Computed values

r²SCAN+rVV10 gives an F atom (in FXe; bonded to Xe) of reacted XeF2 (split into FXe (on O) and F (on Zn)) on fluorinated w-ZnO(10$\bar{1}$0), 11.9 F nm⁻² (0.75 nm⁻² coverage) (remark: the surface is metastable, as it has a lower form; other products may be lower) a F–Xe bond length of 1.99 Å and a z coordinate relative to the highest non-hydrogen atom of the slab without adsorbate of 2.4 Å.